1. SrMgSn2O6 (#146): DFT-PBEsol volume 13 Å3/atom
2. Pd6AuCu (#123), +1.2% uniaxial strain parallel to [001]: DFT-HSE06 (remark: doubtful) density of electronic states g(E) within roughly 0.2 eV on either side of the Fermi level 0.758 states/eV per atom
3. Hf3Si3N8 (#5): DFT-HSE06 calculated bandgap 2.9 eV
4. Rb2ZnCl2Br2 (#139): optPBE-vdW elastic modulus C13 13.79 GPa, elastic modulus C33 38.83 GPa, elastic modulus C44 3.17 GPa, VRH Poisson's ratio 0.343, polycrystalline longitudinal sound velocity 2.921 km s⁻¹, transverse wave speed c_T in a polycrystalline solid 1.429 km s⁻¹
5. sodium tin trichloride (NaSnCl3) (#8): DFT-PBEsol G_H 6.64 GPa, modulus of elasticity (Hill average) 17.39 GPa, VRH Poisson's ratio 0.309, polycrystalline longitudinal sound velocity 2.906 km s⁻¹, transverse wave speed c_T in a polycrystalline solid 1.528 km s⁻¹
6. MnP-type palladium monogermanide: DFT-PBEsol density of electronic states g(E) within roughly 0.2 eV on either side of the Fermi level 0.243 states/eV per atom
7. La2PdPtAu2Al4 (#38): DFT-PBEsol (remark: doubtful) density of electronic states g(E) within roughly 0.2 eV on either side of the Fermi level 0.593 states/eV per atom
8. TiRuPtAl (#119): DFT-PBEsol (remark: without LO-TO splitting) highest optical phonon frequency at Γ 329 cm⁻¹
9. MnMo7 (#123), (100) in-plane biaxial strain of +0.8%: v2-sregTM magnetization M 0.2 Bohr magnetons per atom
10. GeSn3O8 (P2/m): DFT (LDA) m_e* 0.18 m_0
11. BaNa6Sb (#166): DFT-r2SCAN density of electronic states g(E) within roughly 0.2 eV on either side of the Fermi level 0.498 states/eV per atom
12. ZrTaN2 (#51), lattice parameters set to TaNbN2 values: DFT-r2SCAN mean nearest-neighbor separation 2.204 Å, mean bond length between the Zr site and its 6 nearest neighbours 2.209 Å